{"formula": "monoclinic YSc4InN6", "sg": "No. 8", "xc": "r²SCAN", "static dielectric constant ε0": 51.5}
{"formula": "orthorhombic SnTeO4", "sg": "No. 65", "xc": "HSE06@PBE", "calculated Eg [eV]": 1.46}
{"formula": "PbHgTe2", "sg": "P3m1", "xc": "SCAN", "remark": "doubtful: it includes the strain energy of another functional's geometry", "ΔEf [eV atom⁻¹]": -0.15}
{"formula": "PbMgS2", "sg": "R-3m", "xc": "r²SCAN0", "calculated Eg [eV]": 2.17}
{"formula": "tetragonal NiSi2", "sg": "No. 139", "lab value": "NiSi2 (Fm-3m): formation enthalpy -92.9 kJ/mol, or -0.321 eV/atom (298 K)", "xc": "r²SCAN", "ΔEf [eV atom⁻¹]": 0.11}
{"formula": "tetragonal BaSrHf2O6", "sg": "No. 123", "case": "+1.6% equibiaxial strain in (110), other strain components zero", "xc": "PBE0@PBE", "calculated lowest direct bandgap [eV]": 6.252}
{"formula": "WMoS4", "case": "sheet, +2% uniaxial strain in its plane, at right angles to a shortest lattice vector", "xc": "GLLB-SC", "calculated lowest direct bandgap [eV]": 2.356}
{"formula": "tetragonal KLaTi2O6", "sg": "No. 123", "case": "uniaxially strained by +3% along [100]", "xc": "PET-OMat-S (machine-learned potential)", "E_strain [meV/atom]": 7.469, "uniaxial stress (tension positive) [GPa]": 6.313}
{"formula": "tetragonal Ni2In5", "sg": "No. 139", "case": "pressurized to 8 GPa", "xc": "vdW-DF-cx", "calculated Eg [eV]": 0.00}
{"formula": "rhombohedral Na2PtO6", "sg": "No. 148", "case": "pressurized to 1.5 GPa", "xc": "GGA-PBE", "volume per atom [Å3/atom]": 11.6}
{"formula": "tetragonal La2NiSiO6", "sg": "No. 123", "case": "pressurized to 6 GPa", "xc": "GGA-PBEsol", "lattice parameter a [angstrom]": 3.704, "length of lattice vector c [angstrom]": 7.644, "mass density [g/cm³]": 7.293, "average nearest-neighbour interatomic distance [angstrom]": 1.954, "average distance from the Si site to its 6 nearest neighbors [angstrom]": 1.802}
{"formula": "trigonal ordered In0.5Al0.5Sb", "sg": "No. 156", "case": "+1.5% [11-20] uniaxial strain, lateral dimensions fixed", "xc": "PET-MAD-S 1.6 (machine-learned potential)", "lowest zone-center optical phonon frequency (negative if imaginary) [cm⁻¹]": 42.20}